First-principles data

- potassium tetrafluoroferrate(III) (KFeF4) (Cmcm): r2SCAN+U net magnetization 0.00 Bohr magnetons per atom
- RbMg(NH)(NH2) (Pnma): r2SCAN+rVV10 shifted to the HSE06 gap static index of refraction (electronic only) 1.72, electronic contribution to the dielectric constant 2.95, refractive index at a wavelength of 589 nm 1.76, birefringence in the long-wavelength limit 0.042, 589 nm birefringence 0.059, Abbe number (νd) 24